First-principles data

PbIn2I2Cl2 (C2/m) was studied in r2SCAN+rVV10 shifted to the HSE06 gap, where its zero-frequency electronic refractive index equals 2.48, its electronic dielectric constant equals 6.16, its index of refraction at 589 nm equals 2.83, its birefringence Δn at long wavelengths equals 0.387, its optical birefringence at 589 nm equals 0.668 and its photon energy hν at the 1 per micron onset of direct absorption equals 2.03 eV.

wurtzite CoO (P63mc) was studied in r2SCAN+U shifted to the HSE06 gap, where its zero-frequency electronic refractive index equals 2.02, its electronic dielectric constant equals 4.08, its index of refraction at 589 nm equals 2.09, its birefringence Δn at long wavelengths equals 0.023, its optical birefringence at 589 nm equals 0.025 and its photon energy hν at the 1 per micron onset of direct absorption equals 3.40 eV. In experiments on CoO (B1, Fm-3m), the refractive index is 2.33 (at 589 nm). In experiments on CoO (Fm-3m), the electronic permittivity is 5.3 (295 K).

Within r2SCAN shifted to the HSE06 gap, RbMnRu2O8 (P-1) is found to have a zero-frequency electronic refractive index of 2.54, an electronic dielectric constant of 6.47, an index of refraction at 589 nm of 3.86, a birefringence Δn at long wavelengths of 0.499, an optical birefringence at 589 nm of 2.252 and a photon energy hν at the 1 per micron onset of direct absorption of 1.90 eV.

NaCdPO4 (Pnma) was studied in r2SCAN shifted to the HSE06 gap, where its zero-frequency electronic refractive index equals 1.65, its electronic dielectric constant equals 2.71, its index of refraction at 589 nm equals 1.66, its birefringence Δn at long wavelengths equals 0.012, its optical birefringence at 589 nm equals 0.013 and its Abbe coefficient equals 60.